Simulation summary

Compound & Symmetry & Case & Theory & Cohesive energy [eV/atom] \\
\hline
Ca$_3$Cr$_2$Si$_3$O$_{12}$ & Ia$\bar{3}$d & - & r2SCAN meta-GGA & 6.14 \\
Ag$_2$MoI$_4$O$_{14}$ & C2/c & - & r2SCAN+rVV10 & 3.44 \\
zinc diarsenide & P2$_1$/c & - & r2SCAN meta-GGA & 2.62 \\
β-sodium disulfide & - & on the r2SCAN structure & diffusion Monte Carlo & 3.07 \\